{"formula": "InAl7N8", "sg": "Cm", "xc": "HSE", "formation enthalpy [eV per atom]": -1.27}
{"formula": "CaAgAs2", "sg": "Pnma", "xc": "r²SCAN", "net magnetic moment μ [μB per atom]": 0.00}